Simulation summary

Calculations on SrRuSe₃ (No. 221) with DFT (PBE) yield a DOS within ~0.2 eV of EF of 1.863 states/eV per atom.

With WC, we obtain for TiPdSi₂ (No. 11) (at a pressure of 6 GPa) a DOS within ~0.2 eV of EF of 0.324 states/eV per atom.

With DFT (PBE), we obtain for Fe₂CoPd₂Ni (No. 38) a DOS within ~0.2 eV of EF of 0.803 states/eV per atom, a DOS spin polarization near EF of -65.38 % and a highest spin magnetic moment among all atomic sites of 2.957 μB.

Calculations on TiN (titanium nitride) with DFT (PBE) yield a DOS within ~0.2 eV of EF of 0.425 states/eV per atom, a Fermi velocity averaged over the Fermi surface of 7.023 10⁵ m/s, a G_Hill of 186.3 GPa, an E_Hill of 457.5 GPa, a single-crystal elastic constant C11 of 583.9 GPa and a single-crystal elastic constant C12 of 128.2 GPa. Measurements on it find a shear modulus of 173 GPa (Brillouin scattering), a Young's modulus of 350 GPa, a C11 of 625 GPa (cubic) and a C12 of 165 GPa (cubic).

With DFT (PBE), we obtain for PtPdSi2 (Pmn21) (+1.12% shear strain between [001] and [100]) a DOS within ~0.2 eV of EF of 0.230 states/eV per atom.

Calculations on NbNiSi (No. 216) with AM05 yield a DOS within ~0.2 eV of EF of 0.927 states/eV per atom, a Fermi velocity averaged over the Fermi surface of 3.157 10⁵ m/s, a G_Hill of 79.39 GPa, an E_Hill of 209.4 GPa, a single-crystal elastic constant C11 of 294.5 GPa and a single-crystal elastic constant C12 of 141.3 GPa.

Calculations on BiVS4 (P2/m) (+0.75% uniaxial strain along [010]) with PBE+D3(BJ) (remark: doubtful: the average over energy may be far from the value at the Fermi level itself, and can even change the other way) yield a DOS within ~0.2 eV of EF of 0.350 states/eV per atom.

Calculations on NiAuSn8 (C222) with DFT (PBE) yield a DOS within ~0.2 eV of EF of 0.424 states/eV per atom.

With DFT (PBEsol), we obtain for HfZrTi₂N₄ (No. 65) (under biaxial strain of +1.5% in the (001) plane) a DOS within ~0.2 eV of EF of 0.436 states/eV per atom.

Calculations on a free-standing 2D crystal of TiSSe with DFT-LDA yield a DOS within ~0.2 eV of EF of 0.273 states/eV per atom and a mean in-plane stiffness (2D Young's modulus) of 69.46 N/m.

With r2SCAN meta-GGA, we obtain for NbN (niobium nitride) (No. 225) a DOS within ~0.2 eV of EF of 0.460 states/eV per atom and a Fermi velocity averaged over the Fermi surface of 8.559 10⁵ m/s.

With DFT (PBEsol), we obtain for NaMgPt4 (P-6) a DOS within ~0.2 eV of EF of 0.503 states/eV per atom.

Calculations on HfZr₂CN₂ (No. 44) with DFT (PBE) yield a DOS within ~0.2 eV of EF of 0.286 states/eV per atom.

With r2SCAN meta-GGA, we obtain for CeO (Fm-3m) (remark: doubtful) a DOS within ~0.2 eV of EF of 0.929 states/eV per atom.

Calculations on Pt3PdGeSi3 (Pm) (-1.5% biaxial strain in the (100) plane, other dimensions held) with DFT (PBEsol) yield a DOS within ~0.2 eV of EF of 0.231 states/eV per atom, an energy relative to the unstrained structure of 9.104 meV per atom and an average in-plane stress (tensile positive) of -6.637 GPa.

Calculations on Pb₂TiNbO₆ (No. 123) with DFT (PBE) yield a DOS within ~0.2 eV of EF of 0.258 states/eV per atom and a DOS spin polarization near EF of 5.61 %.

With rev-vdW-DF2, we obtain for hexagonal GST124 a DOS within ~0.2 eV of EF of 0.306 states/eV per atom.

Calculations on La₂PbHfO₆ (No. 123) with DFT (PBE) (remark: doubtful) yield a DOS within ~0.2 eV of EF of 0.677 states/eV per atom.

Calculations on ordered In₀.₂Al₀.₈ (No. 166) with PBE+D3(BJ) yield a DOS within ~0.2 eV of EF of 0.436 states/eV per atom.

With revTPSS, we obtain for Ti₃Fe₃Sn₂ (No. 187) a DOS within ~0.2 eV of EF of 0.999 states/eV per atom, a DOS spin polarization near EF of 2.13 % and a highest spin magnetic moment among all atomic sites of 2.063 μB.

Calculations on rock-salt tin antimonide (-1% axial strain in the [111] direction) with DFT-LDA (remark: doubtful: the k-mesh, or the interpolation on it, may be too coarse) yield a DOS within ~0.2 eV of EF of 0.427 states/eV per atom and a Fermi velocity averaged over the Fermi surface of 13.84 10⁵ m/s.

Calculations on Ni₂PdIn₃ (No. 65) (+3% (001) biaxial strain, out-of-plane dimension fixed) with r2SCAN meta-GGA yield a DOS within ~0.2 eV of EF of 0.526 states/eV per atom, an energy relative to the unstrained structure of 25.89 meV per atom and an average in-plane stress (tensile positive) of 6.960 GPa.

Calculations on TaMoS4 (P-6m2) with r2SCAN meta-GGA yield a DOS within ~0.2 eV of EF of 0.373 states/eV per atom.

With r2SCAN meta-GGA, we obtain for WAlB₃ (No. 8) a DOS within ~0.2 eV of EF of 0.085 states/eV per atom.

With rev-vdW-DF2, we obtain for Si₂SeCTe₅ (No. 156) (at a pressure of 4 GPa) (remark: doubtful: the cell's symmetry or starting geometry may have kept it from a lower structure) a DOS within ~0.2 eV of EF of 0.538 states/eV per atom.

With LAK, we obtain for RuCuAl₄ (No. 65) (-1.5% (100) biaxial strain, out-of-plane dimension fixed) a DOS within ~0.2 eV of EF of 0.283 states/eV per atom.

Calculations on HfTiSi2 (Pmn21) (-1% uniaxial strain along [100]) with WC yield a DOS within ~0.2 eV of EF of 0.276 states/eV per atom.

Calculations on Ta₅NbN₃ (No. 8) (under biaxial strain of +2% in the (001) plane) with DFT (PBE) yield a DOS within ~0.2 eV of EF of 0.379 states/eV per atom, an energy relative to the unstrained structure of 14.07 meV per atom and an average in-plane stress (tensile positive) of 8.659 GPa.

With DFT (PBE), we obtain for InGaNSb (No. 25) a DOS within ~0.2 eV of EF of 0.307 states/eV per atom and a Fermi velocity averaged over the Fermi surface of 7.092 10⁵ m/s.

Calculations on MoGeSi (No. 107) (under biaxial strain of +3% in the (001) plane) with DFT (PBE) (remark: doubtful) yield a DOS within ~0.2 eV of EF of 0.122 states/eV per atom.

With DFT (PBE), we obtain for BaSrHgAs₂ (No. 156) (+3% axial strain in the [1-100] direction) (remark: doubtful) a DOS within ~0.2 eV of EF of 0.108 states/eV per atom.

Calculations on a free-standing 2D crystal of Nb₂CO₂ (biaxially strained in plane by +2%) with DFT (PBEsol) yield a DOS within ~0.2 eV of EF of 0.197 states/eV per atom, an energy relative to the unstrained structure of 15.12 meV per atom and an average in-plane stress (tensile positive) of 7.283 N/m.